TiMoSi in Pnma by DFT-HSE06 => mean density of states in a window of roughly ±0.4 eV centred on E_F 0.354 states/eV per atom
hexagonal In1 Pd1 Ti1 in P-62m, #189 by WC => mean density of states in a window of roughly ±0.4 eV centred on E_F 0.787 states/eV per atom
tetragonal As2 Co1 Ru1 Sr1 in I-4m2, #119 by DFT-HSE06 => mean density of states in a window of roughly ±0.4 eV centred on E_F 0.288 states/eV per atom
TaMo3Se7Te in P3m1, neutral O interstitial, 36-atom cell by r2SCAN+rVV10 (remark: doubtful: the cells may differ in a second way, such as a distortion that only some of them made, so their differences needn't come from the stated change) => mean density of states in a window of roughly ±0.4 eV centred on E_F 0.243 states/eV per atom
trigonal hafnium digermanide in P3_212, #153, zirconium replacing hafnium, substitution level 1/9 by DFT-HSE06 => mean density of states in a window of roughly ±0.4 eV centred on E_F 0.296 states/eV per atom
rhombohedral In4 Mg1 Mn1 S8 in R3m, #160, gallium replacing indium (4-fold site), substitution level 1/8 by DFT-r2SCAN (remark: not the ground state) => mean density of states in a window of roughly ±0.4 eV centred on E_F 0.079 states/eV per atom, DOS spin polarization near E_F 94.38 %, total spin moment per cell 9.988 μ_B, largest atomic spin magnetic moment 4.375 μ_B
tetragonal C1 N2 Ti2 V1 in I4mm, #107, neutral vacant carbon site, supercell of 30 atoms by vdW-DF-cx => mean density of states in a window of roughly ±0.4 eV centred on E_F 0.470 states/eV per atom
211 MAX phase vanadium aluminium carbide, tantalum replacing vanadium, substitution level 1/16 by DFT-r2SCAN => mean density of states in a window of roughly ±0.4 eV centred on E_F 0.517 states/eV per atom
rhombohedral Ag3 Pt3 Te8 in R-3m, #166 by DFT-r2SCAN => mean density of states in a window of roughly ±0.4 eV centred on E_F 0.499 states/eV per atom
hexagonal Pt1 Rh3 in P6_3/mmc, #194, neutral rhodium-on-platinum antisite, supercell of 24 atoms by DFT-PBEsol => mean density of states in a window of roughly ±0.4 eV centred on E_F 1.752 states/eV per atom
tetragonal Au2 Nb3 in I4/mmm, #139, antimony replacing gold, substitution level 1/10 by WC => mean density of states in a window of roughly ±0.4 eV centred on E_F 0.623 states/eV per atom
monoclinic Bi1 La6 Se5 in C2/m, #12 by HSE03 => mean density of states in a window of roughly ±0.4 eV centred on E_F 0.473 states/eV per atom
orthorhombic Ag5 Al1 in Pmmn, #59, silicon replacing aluminum, substitution level 1/4 by DFT-HSE06 => mean density of states in a window of roughly ±0.4 eV centred on E_F 0.245 states/eV per atom
orthorhombic Ag1 Ni1 Ru2 in Cmmm, #65 by DFT-HSE06 => mean density of states in a window of roughly ±0.4 eV centred on E_F 0.833 states/eV per atom
tetragonal Al1 Mn1 Si1 in P4/nmm, #129 by DFT-HSE06 => mean density of states in a window of roughly ±0.4 eV centred on E_F 0.303 states/eV per atom, DOS spin polarization near E_F -36.01 %, largest atomic spin magnetic moment 3.585 μ_B
SrAuSbSe3 in P21/m by DFT-HSE06 => mean density of states in a window of roughly ±0.4 eV centred on E_F 0.068 states/eV per atom